{"compound": "bare Al(111)", "system": "surface Al atom (bonded to 6 Al, and to C of the adsorbate; 0.6 Å above the adsorbate-free surface's top heavy atom) beside the adsorbed product of the step AlMe2(OiPr) → AlMe(OiPr)* + Me*, coverage 0.91 per nm²", "method": "r2SCAN+rVV10", "remark": "the product may have lower forms", "shortest Al–Al bond length [Å]": 2.84, "longest Al–Al bond [Å]": 2.91, "surface–adsorbate Al–C bond length [Å]": 2.01}